Computed values

compound & space group & method & result \\
\hline
Ba4PuS6 & R-3c & r²SCAN+rVV10 & atomic volume 29.4 Å³ per atom \\
Ba₂Rh₃IrGe₄ & P4̄m2 & r2SCAN & ρ × λ (worst axis) 38.9 ×10⁻¹⁶ Ω m² \\
CmPoCl & Pnma & r²SCAN+rVV10 & energy separation to the next valence band of the same spin 0.11 eV \\
Gd₂ZnTiO₆ & P2₁/c & r2SCAN & C11 287 GPa; C12 134 GPa; C13 130 GPa; C22 279 GPa; C23 149 GPa; C33 252 GPa \\